{"formula": "TlBiCdF6", "sg": "P-31c", "xc": "r2SCAN", "enthalpy of formation [eV atom⁻¹]": -2.33}
{"formula": "alumina", "sg": "C2/c", "measured": "Al2O3 (α, R-3c): formation enthalpy -1669.8 kJ/mol (298 K)", "xc": "r2SCAN", "enthalpy of formation [eV atom⁻¹]": -3.17}
{"formula": "Ba7Tl3O2", "sg": "Cmmm", "xc": "r2SCAN", "enthalpy of formation [eV atom⁻¹]": -1.23}
{"formula": "SrLaAuSi3", "sg": "Fmmm", "xc": "r2SCAN", "enthalpy of formation [eV atom⁻¹]": -0.80}
{"formula": "NaTl-type LiZn", "sg": "Fd-3m", "xc": "r2SCAN", "enthalpy of formation [eV atom⁻¹]": -0.21}
{"formula": "Hf7Pt3", "sg": "P63mc", "xc": "r2SCAN", "enthalpy of formation [eV atom⁻¹]": -0.73}
{"formula": "PbTiS3", "sg": "Pnma", "xc": "r2SCAN", "enthalpy of formation [eV atom⁻¹]": -1.15}
{"formula": "Sr4CaB3N6", "sg": "Im-3m", "xc": "r2SCAN", "enthalpy of formation [eV atom⁻¹]": -1.24}
{"formula": "BaSrSi", "sg": "Pnma", "xc": "r2SCAN", "enthalpy of formation [eV atom⁻¹]": -0.41}
{"formula": "RbBiCoF6", "sg": "P3", "xc": "r2SCAN+U", "enthalpy of formation [eV atom⁻¹]": -2.59}
{"formula": "Ba2CaMg3F12", "sg": "R-3m", "xc": "r2SCAN", "enthalpy of formation [eV atom⁻¹]": -3.94}
{"formula": "AgFeMo2O8", "sg": "C2/c", "xc": "r2SCAN+U", "enthalpy of formation [eV atom⁻¹]": -1.67}